ScHfAu2Ga2 in P-6m2, (10-10) facet, terminated by 2 Au over ScHf by r2SCAN → work function 5.00 eV
ZrAgAl in P-6m2, (10-10) surface, ending in half a plane of Ag over Al by r2SCAN → work function 3.90 eV
SmZn in Pm-3m, (100) surface, ending in Zn over Sm by r2SCAN → work function 4.18 eV
PbNb3S6 in P6_3/mcm, (10-10) facet, terminated by NbS2 over PbNbS2 by r2SCAN → work function 4.31 eV
BaAu2Sb2 in P2_1/m, (100) facet, terminated by Au over BaAuSb by r2SCAN+rVV10 → work function 3.95 eV
Sc4ZrN5 in Immm, (011) facet, terminated by Sc over N, Sc, N, Sc, N and Sc by r2SCAN → work function 3.19 eV
6H-perovskite Ba3YIr2O9, (10-11) facet, terminated by BaO over Y by r2SCAN → work function 1.98 eV
Ba2CaReO6 in P-1, (111) surface, ending in half a plane of Ca over Ba by r2SCAN → work function 1.79 eV
Co2Ni in Cmcm, (110) facet, terminated by CoNi over 2 Co by r2SCAN → work function 4.49 eV
Ta5Mn in P4/mmm, (100) surface, ending in 3 Ta over Ta2Mn by r2SCAN → work function 3.88 eV
Sr3Rh8B6 in Fmmm, (001) surface, ending in SrB2 over 3 Rh by r2SCAN → work function 1.30 eV
Co3GaGe2 in P6/mmm, (10-11) surface, ending in half a plane of CoGa over Ge by r2SCAN → work function 4.60 eV
Mg2RhPt in Fm-3m, (110) surface, ending in Mg2RhPt over Mg2RhPt by r2SCAN → work function 4.23 eV
Sc4P3S in Cmmm, (010) surface, ending in Sc2P2 over Sc2PS by r2SCAN → work function 3.80 eV
MnFe4Si3 in Amm2, (011) facet, terminated by 2 Si over 2 Fe and 2 Fe by r2SCAN → work function 4.93 eV
La2Pt3Ge in Pmm2, (001) facet, terminated by Pt over Ge by r2SCAN → work function 4.59 eV